Simulation summary

r²SCAN run on Ni5Ge (Cmmm), (100) surface plane, 10.6 Å thick film finished: mean distance to the nearest neighbour = 2.431 Å, distance between the film's outermost nuclei = 8.977 Å, shortest distance between two atoms = 2.401 Å
GGA-PBEsol run on Ag2Au (Immm) finished: density of states within about 0.2 eV of the Fermi level = 0.258 states/eV per atom, mean Fermi velocity = 11.88 10⁵ m/s